[DFT-r2SCAN] L21 ZrPd₂In(110) slab, slab thickness = 9.2 Å: mean distance to the nearest neighbour = 2.751 Å, distance between the film's outermost nuclei = 7.081 Å, shortest distance between two atoms = 2.713 Å
[DFT-PBEsol] MnCoSn4 [I422], (100) surface, 9.6 Å film: mean distance to the nearest neighbour = 2.612 Å, distance between the film's outermost nuclei = 8.699 Å, shortest distance between two atoms = 2.568 Å
[r2SCAN+rVV10] MnC₂O₆ [No. 148], ultrathin sheet, 1L: mean distance to the nearest neighbour = 1.349 Å, height between the outermost atoms = 2.178 Å, lattice constant a = 4.554 Å
[r2SCAN+D3(BJ)] WReSe₄ [No. 59], ultrathin sheet, 1L: mean distance to the nearest neighbour = 2.508 Å, height between the outermost atoms = 3.560 Å, lattice constant a = 3.232 Å, lattice constant b = 5.761 Å
[DFT-r2SCAN] V4MoIr5 [P4/mmm], (101) surface, 10.8 Å film: mean distance to the nearest neighbour = 2.529 Å, distance between the film's outermost nuclei = 9.936 Å, shortest distance between two atoms = 2.390 Å
[DFT-r2SCAN] Cu7GaSi2 [I4/mmm], (100) surface, 4.0 Å film: mean distance to the nearest neighbour = 2.349 Å, distance between the film's outermost nuclei = 6.355 Å, shortest distance between two atoms = 2.311 Å
[DFT-r2SCAN] W₄Pt₅Cu(110) slab [No. 123], slab thickness = 7.7 Å: mean distance to the nearest neighbour = 2.636 Å, distance between the film's outermost nuclei = 5.852 Å, shortest distance between two atoms = 2.586 Å
[DFT-r2SCAN] Nb₃CN₂(001) slab [No. 71], slab thickness = 4.7 Å: mean distance to the nearest neighbour = 2.144 Å, distance between the film's outermost nuclei = 3.049 Å, shortest distance between two atoms = 2.105 Å
[DFT-r2SCAN] β-Nb2C [P-31m], (10-10) surface, 15.6 Å film: mean distance to the nearest neighbour = 2.149 Å, distance between the film's outermost nuclei = 13.96 Å, shortest distance between two atoms = 2.026 Å
[DFT-r2SCAN] YCuIn [P-62m], (10-10) surface, 12.9 Å film: mean distance to the nearest neighbour = 2.800 Å, distance between the film's outermost nuclei = 11.39 Å, shortest distance between two atoms = 2.716 Å
[DFT-r2SCAN] Ag₂O₃(110) slab [No. 43], slab thickness = 4.0 Å: mean distance to the nearest neighbour = 1.985 Å, distance between the film's outermost nuclei = 3.390 Å, shortest distance between two atoms = 1.950 Å
[DFT-PBEsol] MnNiCu2 [I4/mmm], (100) surface, 3.5 Å film: mean distance to the nearest neighbour = 2.413 Å, distance between the film's outermost nuclei = 2.142 Å, shortest distance between two atoms = 2.386 Å
[DFT-r2SCAN] V₂MoCr(110) slab [No. 123], slab thickness = 6.3 Å: mean distance to the nearest neighbour = 2.502 Å, distance between the film's outermost nuclei = 4.378 Å, shortest distance between two atoms = 2.447 Å
[DFT-r2SCAN] HfTaGe [P4/nmm], (101) surface, 10.2 Å film: mean distance to the nearest neighbour = 2.714 Å, distance between the film's outermost nuclei = 8.758 Å, shortest distance between two atoms = 2.647 Å
[DFT-r2SCAN] PtPd4Cu4 [I4/mmm], (001) surface, 7.4 Å film: mean distance to the nearest neighbour = 2.577 Å, distance between the film's outermost nuclei = 5.663 Å, shortest distance between two atoms = 2.559 Å
[DFT-PBEsol] SrCaAu₂Sn₂(112̄0) slab [No. 164], slab thickness = 7.2 Å: mean distance to the nearest neighbour = 2.901 Å, distance between the film's outermost nuclei = 5.433 Å, shortest distance between two atoms = 2.728 Å
[DFT-r2SCAN] NbFeIrAl(110) slab [No. 216], slab thickness = 4.3 Å: mean distance to the nearest neighbour = 2.543 Å, distance between the film's outermost nuclei = 2.287 Å, shortest distance between two atoms = 2.525 Å
[DFT-HSE06] MgZn3Se3Te [P3m1], (11-20) surface, 6.2 Å film: mean distance to the nearest neighbour = 2.454 Å, distance between the film's outermost nuclei = 4.707 Å, shortest distance between two atoms = 2.376 Å
[DFT-PBEsol] Pd₄Au₅, (100) thin film, t_film ≈ 8 Å, surface ∥ parent {110}_cubic, outermost Au → Ag: mean distance to the nearest neighbour = 2.741 Å, height between the outermost atoms = 7.121 Å, distance from a replaced site to the nearest atom of the rest of the film = 2.805 Å
[DFT-r2SCAN] Nb₄GaSb₂(101) slab [No. 140], slab thickness = 4.5 Å: mean distance to the nearest neighbour = 2.650 Å, distance between the film's outermost nuclei = 3.700 Å, shortest distance between two atoms = 2.429 Å
[DFT-r2SCAN] TiW₈(100) slab [No. 139], slab thickness = 9.5 Å: mean distance to the nearest neighbour = 2.639 Å, distance between the film's outermost nuclei = 7.910 Å, shortest distance between two atoms = 2.531 Å
[DFT-r2SCAN] RhNi2Te6 [P-31m], (10-10) surface, 5.8 Å film: mean distance to the nearest neighbour = 2.493 Å, distance between the film's outermost nuclei = 3.856 Å, shortest distance between two atoms = 2.462 Å
[DFT-PBEsol] NbIr, (101) thin film, approx. thickness 9 Å, Ta instead of the outermost Nb: mean distance to the nearest neighbour = 2.684 Å, height between the outermost atoms = 6.762 Å, distance from a replaced site to the nearest atom of the rest of the film = 2.677 Å
[DFT-r2SCAN] orthorhombic RuB₂(100) slab, slab thickness = 10.0 Å: mean distance to the nearest neighbour = 1.898 Å, distance between the film's outermost nuclei = 8.467 Å, shortest distance between two atoms = 1.710 Å